DFT (r2SCAN) gives Mg6S5Se (space group R3m) a calculated bandgap energy of 3.50 eV.
hybrid DFT (HSE06) predicts that Cd5MgSTe5 (space group Pmm2) has a formation energy of -0.67 eV atom⁻¹.
r²SCAN+D3(BJ) predicts that C6H6N2O2 (space group Pna21, No. 33) (4 GPa) (remark: doubtful) has a directionally averaged hole effective mass (harmonic mean) of 4.640 m_0.
PET-OMat-S (machine-learned potential) predicts that KNa2P (space group Pmmn, No. 59) has a lowest zone-center optical phonon frequency (negative if imaginary) of 48.01 cm⁻¹.
DFT-PBEsol predicts that Fe7GaN2 (space group P4/mmm, No. 123) has a D_calc of 8.022 g/cm3, an average nearest-neighbour interatomic distance of 1.998 Å, a unit-cell parameter a of 3.698 Å, a unit-cell parameter c of 7.396 Å and a mean bond length between the Ga site and its 12 nearest neighbours of 2.599 Å.
DFT (r2SCAN) predicts that In2Al4P5Sb (space group P3m1) has a calculated minimum direct band gap of 1.014 eV.
HISS+SOC gives LaAu2Li2 (space group I4/mmm, No. 139) (biaxially strained by +1.6% in the (001) plane, cell otherwise fixed) a density of electronic states g(E) within roughly 0.2 eV on either side of the Fermi level of 0.406 states/eV per atom.
DFT (r2SCAN) predicts that Ti3Co4 (space group I4/mmm, No. 139) has a D_calc of 6.806 g/cm3, an average nearest-neighbour interatomic distance of 2.535 Å, a unit-cell parameter a of 2.995 Å, a unit-cell parameter c of 20.64 Å and a mean bond length between the Co site and its 14 nearest neighbours of 2.727 Å.